Computed values

crystal & case & theory & remark & result \\
\hline
Ir(111)-(2×2) with 0.25 ML of O in fcc sites & Br atom (in Br3Ti; bonded to Ti, and to Ir of the surface; one of 2 alike) of reacted TiBr4 (split into Br3Ti (on Ir and O) and Br (on Ir)), 0.98 nm⁻² coverage & RPBE ΔSCF on r2SCAN+rVV10 geometries & not checked against measurements; other products may be lower & BE(Br 3d5/2) + Φ(adsorbate-free surface) − BE(Br 3d5/2, Br bonded to Ti in TiBr$_4$ gas) -2.20 eV \\
clean (100)-oriented TiN surface & Br atom (bonded to Ti of the surface; one of 2 alike) of reacted Br2 (split into 2 × Br (on Ti)), 0.86 nm⁻² coverage & r2SCAN ΔSCF on r2SCAN+rVV10 geometries & not checked against measurements; other products may be lower & Br 3d5/2 XPS BE shift (ref. Br bonded to Br in Br$_2$ gas, adsorbate-free surface WF added) -6.40 eV; initial-state contribution to the Br 3d5/2 core-level shift relative to Br bonded to Br in gas-phase Br$_2$ (work function of the adsorbate-free surface added) -3.84 eV; core-hole relaxation part of the work-function-corrected ΔE$_B$(Br 3d5/2) w.r.t. Br bound to a neighbouring Br in gas-phase Br$_2$ (adsorbate-free surface's φ added) -2.56 eV \\
bare (10$\bar{1}$0) β-Si$_3$N$_4$ & Br atom (bonded to H, and to Si of the surface) of intact adsorbed HBr, 0.76 nm⁻² coverage & r2SCAN ΔSCF on r2SCAN+rVV10 geometries & not checked against measurements; at best metastable, as a reacted form is lower; less sure, as electrons probably drifted into a level that the hole pulls down & Br 3d5/2 binding energy shift relative to Br bonded to H in gas-phase HBr 0.62 eV; final-state effect on the Br 3d5/2 core-electron binding energy shift from Br bonded to H in gaseous HBr -1.99 eV \\
Si(100)-(2×1), with one OH and one H on each dimer, and every OH on the same side of the row & Br atom (bonded to Ti; one of 4 alike) of intact adsorbed TiBr4, coverage 0.85 per nm² & PBEsol ΔSCF on r2SCAN+rVV10 geometries & not checked against measurements; the surface is metastable, as it has a lower form; less sure, as electrons probably drifted into a level that the hole pulls down & Br 3d5/2 binding energy shift relative to Br bonded to Ti in gas-phase TiBr$_4$ -2.31 eV \\